| Crystal | Space group | Method | Remark | HfIrCoIn–HfIrCoZn mixing energy (F-43m endmembers as reference) [meV atom⁻¹] |
|---|---|---|---|---|
| Co4Hf4In3Ir4Zn | P-43m, no. 215 | GGA-PBEsol | doubtful | 6.811 |